Calculated properties

formula & symmetry & case & theory & result \\
\hline
AuIrF8 & P2_1 & - & GGA-PBE & density ρ 4.41 g cm⁻³; energy relative to competing phases 11 meV per atom; cohesion energy 3.28 eV atom⁻¹; total DOS at the Fermi energy 0.72 per eV per atom \\
POI2Br & C2/m & - & rev-vdW-DF2 & V/N 33.1 A^3/atom \\
LaFeSi & P4/nmm & double counting: fixed, kelvin: 600 & PBEsol+DMFT at 600 K with a fixed double counting, paramagnetic & band gap of the paramagnetic state from DMFT 0.0 eV; mass enhancement m*/m from DFT+DMFT 1.5; DMFT Sommerfeld coefficient Cel/T per formula unit 11.7 mJ/(mol K²); largest long-lived local moment of the paramagnet along a single axis from dynamical mean-field theory 0.7 Bohr magnetons; maximum DMFT instantaneous local moment √⟨m_z²⟩ 1.90 Bohr magnetons \\
Rb3(OH)3·2H2O & Pm & - & r²SCAN+rVV10 & calculated band gap Eg 4.41 eV \\